Computed values

Task: estimate the PBEsol result for monoclinic MoWTi4Al6 (space group Cm, No. 8).
Answer: ΔH$_f$ -0.27 eV per atom

Q: What does MS-PBEl give for Sn$_2$GeSiO$_8$ (space group #44) (remark: doubtful: it includes the strain energy of another functional's geometry)?
A: The ΔH$_f$ is -1.74 eV per atom.

Q: What does N12 give for Ba$_2$GeO$_2$S$_2$ (space group #11) (remark: doubtful: it includes the strain energy of another functional's geometry)?
A: The ΔH$_f$ is -1.95 eV per atom.

Task: estimate the MACE-MPA-0 (machine-learned potential) result for MnRe$_3$Au$_4$Ga$_8$ (space group #42).
Answer: ΔH$_f$ -0.01 eV per atom

Q: What does r2SCAN give for Pd6Cu5Ge (space group Cmmm)?
A: The ΔH$_f$ is -0.25 eV per atom.

Q: What does r2SCAN give for Mg$_2$Cd$_2$S$_3$Te (space group #156)?
A: The ΔH$_f$ is -1.11 eV per atom.

Task: estimate the PET-OMat-S (machine-learned potential) result for Ba2TiS3Se (space group Immm).
Answer: ΔH$_f$ -1.71 eV per atom

Q: What does r2SCAN give for TiSi4C5 (space group Cm)?
A: The ΔH$_f$ is -0.28 eV per atom.

Q: What does r2SCAN give for V$_2$Mo$_3$Cr$_4$ (space group #164)?
A: The ΔH$_f$ is 0.08 eV per atom.

In the lab, VSi2 (P6422) shows a formation enthalpy of -30 kcal/mol (298 K).
Q: What does r2SCAN give for C40 VSi2 (space group P6422)?
A: The ΔH$_f$ is -0.46 eV per atom.

Q: What does LDA give for K$_2$AgAuS$_2$ (space group #12) (remark: doubtful: it includes the strain energy of another functional's geometry)?
A: The ΔH$_f$ is -0.72 eV per atom.

Q: What does PBEsol give for MgZr$_5$ScSn (space group #38)?
A: The ΔH$_f$ is -0.21 eV per atom.

Task: estimate the PBEsol result for Cs$_2$AlGaC$_4$O$_{12}$ (space group #2) (remark: doubtful: it relaxed to a cell whose proportions differ from the given one's by over 8%).
Answer: ΔH$_f$ -1.87 eV per atom

Q: What does r2SCAN give for LiZrCu$_2$Au$_2$ (space group #44)?
A: The ΔH$_f$ is -0.26 eV per atom.

Task: estimate the r2SCAN+rVV10 result for Li$_4$Ta$_7$Nb$_5$O$_{32}$ (space group #1).
Answer: ΔH$_f$ -3.01 eV per atom

Q: What does SCAN give for Mg$_3$CdGe$_2$ (space group #224) (remark: doubtful: it includes the strain energy of another functional's geometry)?
A: The ΔH$_f$ is -0.22 eV per atom.

Q: What does PET-OMat-S (machine-learned potential) give for CuAg$_3$Cd$_2$Sn$_2$Se$_8$ (space group #5)?
A: The ΔH$_f$ is -0.35 eV per atom.

Task: estimate the HSE06 result for TiNbMoAl (space group #99) (remark: doubtful: it includes the strain energy of another functional's geometry).
Answer: ΔH$_f$ -0.34 eV per atom

Q: What does vdW-DF2 give for La$_4$Se$_3$SO$_4$ (space group #8) (remark: doubtful: it includes the strain energy of another functional's geometry)?
A: The ΔH$_f$ is -2.79 eV per atom.

Task: estimate the r2SCAN+rVV10 result for Sn5PbO8 (space group P-1).
Answer: ΔH$_f$ -1.48 eV per atom

Q: What does SevenNet-0 (machine-learned potential) give for MgGe$_2$O$_5$ (space group #55)?
A: The ΔH$_f$ is -1.93 eV per atom.

Q: What does PBEsol give for BaSrZnAl (space group #160)?
A: The ΔH$_f$ is -0.15 eV per atom.

Q: What does PBEsol give for Sr$_2$SO$_5$ (space group #5)?
A: The ΔH$_f$ is -1.72 eV per atom.

Q: What does r2SCAN give for Nb$_5$C$_2$ (space group #15)?
A: The ΔH$_f$ is -0.45 eV per atom.